{"compound": "rutile SnO₂", "space_group": "P4₂/mnm", "system": "tin-site yttrium (Y_Sn), most stable geometry for each charge state", "method": "HSE", "remark": "not checked against measurements", "lowest eigenvalue of the elastic dipole tensor in charge state -1, with the Fermi level at the VBM (positive for lattice expansion) [eV]": 8.8, "intermediate principal value of the elastic dipole tensor (positive = expansive) for charge state -1, Fermi level at the VBM [eV]": 16.1, "elastic dipole tensor, max. principal value (q = -1, E_F at VBM, > 0 for expansion) [eV]": 16.2}